DFT results

orthorhombic Al3P2As (Imm2) by GFN1-xTB (tight binding) => softest optical mode frequency at q = 0 (negative if unstable) 88.17 cm-1
WC-type vanadium carbide by PET-OMat-S (machine-learned potential) => softest optical mode frequency at q = 0 (negative if unstable) 508.7 cm-1
L10 FeNi (P4/mmm) by revPBE => softest optical mode frequency at q = 0 (negative if unstable) 198.7 cm-1
monoclinic PtSnS4 (P2/m), -2.25% biaxial strain in the (001) plane, other dimensions held by PBE+D3(BJ) => softest optical mode frequency at q = 0 (negative if unstable) 103.1 cm-1
Ta6SnGe (Pm-3) by DFT-PBEsol => softest optical mode frequency at q = 0 (negative if unstable) -46.67 cm-1
H2CdO2, two-dimensional structure, +1% biaxial strain in its plane by DFT-PBEsol => softest optical mode frequency at q = 0 (negative if unstable) 216.3 cm-1
ScCu2AlO4 (P-3m1) by DFT-PBE => softest optical mode frequency at q = 0 (negative if unstable) 56.80 cm-1, mean high-frequency relative permittivity 5.714, mean long-wavelength refractive index 2.390, Δn (ne − no) -0.221
hexagonal Zn2SSe (P63mc), +3% biaxial strain in the (0001) plane by Stillinger-Weber (force field) => softest optical mode frequency at q = 0 (negative if unstable) 60.53 cm-1
tetragonal GaAu2 (I4/mmm) by DFT-PBEsol => softest optical mode frequency at q = 0 (negative if unstable) 86.03 cm-1
In2SbCl (Pmn21), +1% uniaxial strain along [010] by DFT-PBEsol => softest optical mode frequency at q = 0 (negative if unstable) 10.32 cm-1
monoclinic NbTa5 (P2/m) by DFT-PBEsol => softest optical mode frequency at q = 0 (negative if unstable) 63.71 cm-1
monoclinic Zr3GeO8 (C2/m) by vdW-DF2 => softest optical mode frequency at q = 0 (negative if unstable) 77.85 cm-1
tetragonal TiMoN2 (P4/mmm) by DFT-PBE => softest optical mode frequency at q = 0 (negative if unstable) -226.3 cm-1
orthorhombic ZnCd2Te3 (Imm2), -0.75% uniaxial strain along [001] by DFT-PBEsol => softest optical mode frequency at q = 0 (negative if unstable) 36.25 cm-1
tetragonal AgTi2 (I4/mmm), on the lattice of Zr2Ag by DFT-PBEsol => softest optical mode frequency at q = 0 (negative if unstable) 74.98 cm-1
orthorhombic Ta3NbSi4 (Pmm2) by PET-OMAD-S (machine-learned potential) => softest optical mode frequency at q = 0 (negative if unstable) 51.64 cm-1
wurtzite gallium nitride, +3% biaxial strain in the (11-20) plane by DFT-PBE => softest optical mode frequency at q = 0 (negative if unstable) 134.5 cm-1
tetragonal Bi2GaTl (P-4m2) by DFT-PBEsol => softest optical mode frequency at q = 0 (negative if unstable) 17.70 cm-1
rhombohedral zinc germanium nitride (R3m), -1.6% biaxial strain in the (0001) plane by DFT-PBE => softest optical mode frequency at q = 0 (negative if unstable) 125.8 cm-1
3R-WS2 (R3m), -2% biaxial strain in the (10-10) plane by SevenNet-l3i5+D3(BJ) (machine-learned potential) => softest optical mode frequency at q = 0 (negative if unstable) 241.0 cm-1
Fe2RuNi2 (R-3m) by MACE-MPA-0 (machine-learned potential) => softest optical mode frequency at q = 0 (negative if unstable) 56.75 cm-1
In3GaAs4 (P-43m) by DFT (LDA) (remark: doubtful) => softest optical mode frequency at q = 0 (negative if unstable) 49.64 cm-1
tetragonal CdBaPF (P4/nmm) by DFT-PBE => softest optical mode frequency at q = 0 (negative if unstable) 51.52 cm-1
WSSe, two-dimensional structure by WC => softest optical mode frequency at q = 0 (negative if unstable) 201.2 cm-1
trigonal Ga3InAl2As6 (P31m) by DFT-PBEsol => softest optical mode frequency at q = 0 (negative if unstable) 52.47 cm-1
tin monoselenide, two-dimensional structure by SevenNet-0 (machine-learned potential) => softest optical mode frequency at q = 0 (negative if unstable) 37.94 cm-1
cubic perovskite cesium calcium chloride by DFT-r2SCAN => softest optical mode frequency at q = 0 (negative if unstable) 50.00 cm-1
rhombohedral B2NP (R3m), +3% biaxial strain in the (0001) plane by GFN1-xTB (tight binding) => softest optical mode frequency at q = 0 (negative if unstable) 279.4 cm-1
HgZnSSe (P3m1), -0.8% biaxial strain in the (0001) plane by DFT-PBEsol => softest optical mode frequency at q = 0 (negative if unstable) 16.39 cm-1
cubic Sb2CuSn (Fm-3m) by DFT-PBE => softest optical mode frequency at q = 0 (negative if unstable) -32.21 cm-1
beta-H2NiO2, -0.75% biaxial strain in the (0001) plane by rev-vdW-DF2 => softest optical mode frequency at q = 0 (negative if unstable) 316.8 cm-1
tetragonal silica (I-42d) by DFT (LDA) => softest optical mode frequency at q = 0 (negative if unstable) 134.9 cm-1